- gaseous SiF3(acac), name: (acetylacetonato)trifluorosilane: binary-encounter-Bethe (BEB) theory on G0W0 levels//ωB97X-D3(BJ) (remark: not checked against measurements) total electron-impact ionization cross section at 100 eV 19.9 Å², total electron-impact ionization cross section at 200 eV 17.0 Å², total electron-impact ionization cross section at 500 eV 10.6 Å², total electron-impact ionization cross section at 1000 eV 6.61 Å²
- silicon dangling bond back-bonded to three N atoms with an S atom added, near the interface of Si₃N₄ on the polar faces of GaN, Si₃N₄/GaN interface #2 (N-polar, (0001̄)), 1.0 Å on the amorphous Si₃N₄ side: HSE (remark: one site in one model; shallow levels aren't counted; a lower structure may be missing; the passivant also bonds to other atoms; its rebonding leaves an atom further out short of a bond) stable charge with the Fermi level at the VBM of GaN 1 e, stable charge with the Fermi level at the CBM of GaN -1 e
- MgZn7Se8 [F-43m], Au on Zn's site, an ordered alloy, on the 4b site with 4 Se neighbours at a mean 2.47 Å: HSE (remark: a charge may not be stable) zero phonon line (electron capture at charge 0) 1.62 eV, relaxation energy (electron capture at charge 0) 0.21 eV, mean phonon energy (electron capture at charge 0) 24 meV, lower bound on the Huang Rhys factor (electron capture at charge 0) 8.6, classical barrier to nonradiative capture (electron capture at charge 0) 2.42 eV, emission peak if radiative (electron capture at charge 0) 1.42 eV
- amorphous HfO2 with 6.7 F per nm², C atom (bonded to 2 H, C and Al; C-C 1.54 Å, C-Al 2.01 Å) of intact adsorbed AlEt3, coverage 0.84 per nm²: PBEsol ΔSCF on r²SCAN+rVV10 geometries (remark: its lab check passed, but had no case like this; one small patch, and a learned potential made the glass; the surface is metastable, as it has a lower form) core-level C 1s binding energy (from the vacuum level of the adsorbate-free surface, calibrated to one measured line) 288.94 eV
- amorphous SiOCN with 11% H (modelled as Si40O40N18C10H14), reaction Si-C + HBr → Si-Br + H-C of one molecule with one Si-C bond, at one 1.84 Å bond picked as typical, with the attacked Si bonded to 1 O and 3 C, and the leaving C to 2 H and 2 Si at angles of 105°, 109° and 114° to the bond: PBE0-D3(BJ) on r²SCAN+rVV10 geometries (remark: the same calculation in r2SCAN+rVV10 missed its lab check on reaction energies; the glass is a bond-switching model) reaction energy (from the free gas and the empty glass, negative if favourable) 0.70 eV
- surface step SiCl₂OC(CH₃)(CHC(CH₃)(O))* → acac* + SiCl₂* on the Sc/Si-terminated ScSi(010) surface (axes c < a < b), acac: acetylacetonate: r²SCAN+rVV10//rev-vdW-DF2 (remark: the same calculation in rev-vdW-DF2 missed its lab check; the barrier may be too low, as DFT didn't follow the whole path) activation barrier from the adsorbed reactant 1.00 eV
- 1L MoS₂ covered by amorphous HfO₂, Hf atom (bonded to 5 O at 1.95 to 2.31 Å and 1 S at 2.52 Å; 2.3 Å from the defect's centre; 2.2 Å into the amorphous HfO2 from the interface) at an O vacancy (charge 0; 1.1 Å into the amorphous HfO2 from the interface) in a stack: HSE06 ΔSCF on HSE06+D3(BJ) geometries (remark: atoms' shifts narrowly missed their lab check; one small model of the interface; includes a wider rearrangement of the stack; atoms move off their sites; the frozen core made Hf's shifts 21% too large in test molecules) core-level Hf 4f binding-energy shift (relative to the same atom without the defect) 0.10 eV
- aqueous conversion of [As(C3H3O4)2(OH)4]⁻ (octahedral, singlet, ligand bound by 2 carboxyl O, protonated at carboxyl O ×2) to [As(C3H2O4)2(OH)2]⁻ (octahedral, singlet, ligand bound by 4 carboxyl O), balanced by liquid water; ligand, in any protonation state: malonate: ωB97M-V/SMD//B3LYP-D4 with no outer waters (remark: not checked against measurements) standard Gibbs energy change at 25 °C -21.8 kJ/mol
- bare rutile GeO₂(110), ordered monolayer of the phosphonic acid C10H6F17O3P (R-PO(OH)2 → RPO3H* + H*, R = 1H,1H,2H,2H-perfluorodecyl, H* on a surface anion), areal density 2.8 nm⁻², 1-molecule supercell: optB88-vdW on rev-vdW-DF2 geometries (remark: this kind of calculation missed its lab check; sensitive to the slab's thickness; such changes were mostly too negative) change in work function on coating (the step in the vacuum level, with no band bending) -0.92 eV
- C [Fd-3m], Pt on C's site, charge 0: r²SCAN (remark: such values missed their lab check; the ground state's spin is unsure; one k-point can split like atoms by about 0.3 eV) initial-state C 1s binding-energy shift from the perfect crystal (mean over 2 atoms 2.7 Å from the defect's centre, the highest in value of 3 sorts there) 0.36 eV, initial-state C 1s binding-energy shift from the perfect crystal (mean over 2 atoms 3.9 Å from the defect's centre) -0.37 eV
- TaSi₂ [P6₂22], Pᵢ center, lowest-energy site, P coordinated by 4 Si and 4 Ta, P from PH₃ with H₂ as by-product: RPBE on rescaled r²SCAN geometries (remark: not checked against measurements) solution energy (without zero-point energy) 4.17 eV, solution energy (with zero-point energy from r2SCAN) 4.01 eV
- dissociation of adsorbed HCOOH into adsorbed HCOO and H on CH₂CHCHCH₂-precovered Ru(0001) (2.0 CH₂CHCHCH₂ per nm²), cell cross-section 1.02 nm^2: optB88-vdW//rev-vdW-DF2 (remark: the same calculation in rev-vdW-DF2 missed its lab check on clean surfaces' barriers; any barrier to entering the layer is left out) energy of the transition state relative to the gas-phase reactant -0.84 eV
- free-standing (001) slab of monoclinic (P21/c) HfO₂ with 6 cation layers, 1 Ce (on Hf) per 53 Å² 2×1 cell, clean faces, dopants at the film centre: r²SCAN+rVV10 (remark: not checked against measurements) mean effective coordination number of Ce 6.5, mean bond length of Ce 2.243 Å, mean Bader charge of Ce 2.40 e, mean change in the bond vectors far from the dopants 0.02 Å
- bare Ta(110), ordered monolayer of the sulfonic acid C8H18O3S (R-SO3H → RSO3* + ½ H2, R = octyl), 5.21 molecules per nm², 2 per cell: rev-vdW-DF2 (remark: not checked against measurements) reaction energy per molecule (from the uncoated surface and the gas, negative if favourable) -2.98 eV, reaction energy per area (from the uncoated surface and the gas, negative if favourable) -15.5 eV/nm², work function of the uncoated surface 5.02 eV
- surface-hydroxylated m-ZrO₂(001) (7.5 OH_br/nm²), C atom (in C4H10Al; bonded to 3 H and C; one of 2 alike) of the adsorbed product of the step O-H* + AlEt3 → O-AlEt2* + C2H6, adsorbate coverage of 0.93 per nm²: HSE06 ΔSCF on r²SCAN+rVV10 geometries (remark: not checked against measurements; the product may have lower forms) core-level C 1s binding-energy shift (relative to C bonded to 3 H and C in gaseous AlEt3) -1.14 eV
- amorphous gallium zinc oxide with an atomic Ga:Zn ratio of 1:5, O atom (bonded to 4 Zn; 3.02 Å from the defect) at an O vacancy (charge 0; the missing O was bonded to 1 Ga and 2 Zn; nearest metals Ga at 1.5 Å, Zn at 1.5 Å, Zn at 2.2 Å, Zn at 3.2 Å and Zn at 3.6 Å): HSE06 on r²SCAN geometries (remark: such values missed their lab check; a learned potential made the glass) quadrupole coupling C_Q of ¹⁷O 3.99 MHz
- Se substituted for the threefold-coordinated N of a dangling bond backed by three Ga, near the interface of SiO₂ with the polar faces of GaN, 1.0 Å inside GaN from interface 2, SiO₂/GaN on the (0001̄) N face: HSE (remark: one site in one model; not checked against measurements) passivation reaction energy (negative if exothermic) exchanging atoms with trigonal Se and N2 molecules (Fermi level at mid-gap of GaN) -0.94 eV
- amorphous In-Ga oxide (In:Ga = 1:5), Ga atom (bonded to 4 O at 1.83 to 1.92 Å), defect-free, quenched sample 6: r²SCAN with semicore states (remark: such values missed their lab check; a learned potential made the glass) quadrupole coupling C_Q of ⁷¹Ga 21.4 MHz
- β-Si₃N₄(0001) covered with NH₂ (6.0 nm⁻²) and NH (6.0 nm⁻²), one impact of a neutral 25 eV Ar atom, incident along the normal, aimed at a point 0.1 Å from the highest Si atom, on a line that passes 0.52 Å from H 0.9 Å above the top and 0.98 Å from N at the top, slab at 0 K: r²SCAN+rVV10 on r²SCAN geometries (remark: not checked against measurements; one trajectory, not a mean) lasting energy change (of the relaxed slab and whatever left it, at rest, over the untouched slab and the free projectile) 1.56 eV
- WSi₂ [I4/mmm], migration of the N interstitial, along the fastest diffusion direction, in the (001) plane: r²SCAN + harmonic transition-state theory (remark: not checked against measurements) log10 of the diffusivity in m²/s (100 °C) -18.8, log10 of the diffusivity in m²/s (400 °C) -13.3, log10 of the diffusivity in m²/s (800 °C) -10.8, activation energy of diffusion (Arrhenius slope at 400 °C) 0.90 eV, log10 of the diffusion prefactor D0 in m²/s (400 °C) -6.5
- heterobilayer of HfSSe over SnS₂, stacked AbC BaC, with atomic planes Se, Hf, S from the bottom up in the upper layer, site order bottom to top, uppercase = anion, coherently strained layers: optB86b-vdW (remark: not checked against measurements; sensitive to the choice of valence shells) energy relative to AbC AcB stacking -7.80 meV per unit cell, interlayer spacing between the facing atomic planes 3.014 Å
- ZnSe, V_Se–V_Se, lowest-energy configuration for each charge state: HSE (remark: the pair may not be bound; not checked against measurements) relaxation volume (charge +4, Fermi level at the valence band top) 57.7 Å³, relaxation volume (charge +4, Fermi level at the conduction band bottom) 104.0 Å³, slope of the formation energy with tensile biaxial strain in the (001) plane (charge +4, Fermi level at the valence band top, minimum over orientations) -192 meV/%, slope of the formation energy with tensile biaxial strain in the (001) plane (charge +4, Fermi level at the valence band top, maximum over orientations) -186 meV/%, slope of the formation energy with tensile strain under uniaxial stress along [110] (charge +4, Fermi level at the valence band top, minimum over orientations) -100 meV/%, slope of the formation energy with tensile strain under uniaxial stress along [110] (charge +4, Fermi level at the valence band top, maximum over orientations) -86 meV/%
- adsorbed Pt 2-mer on clean rutile-type TiO₂(110), most stable flat-lying geometry: r²SCAN+rVV10 (remark: depends on the slab's thickness) shortest Pt-Pt distance within the cluster 2.52 Å, shortest distance to a surface O atom 2.20 Å, net Bader charge on the cluster 0.16 e, net Hirshfeld spin moment on the cluster 1.6 μB, adhesion energy against the free cluster frozen in this shape (positive if bound) 3.59 eV
- amorphous indium gallium oxide with an atomic In:Ga ratio of 1:1, O atom (neighbours In at 2.09 Å (which has 6 O), In at 2.18 Å (5 O), In at 2.23 Å (6 O); 3.17 Å from the defect) at an O vacancy holding one H (charge -1; as H on metal; the missing O was bonded to 2 In and 1 Ga; nearest metals Ga at 1.9 Å, In at 2.3 Å, In at 2.5 Å, In at 3.6 Å and Ga at 3.7 Å): HSE06 on r²SCAN geometries (remark: such values missed their lab check; a learned potential made the glass; it may ionize in a larger cell; metals trap two of the electrons, and in HSE06 such forms are almost never as stable as charge +1) quadrupole coupling C_Q of ¹⁷O 4.40 MHz, field-gradient asymmetry η 0.77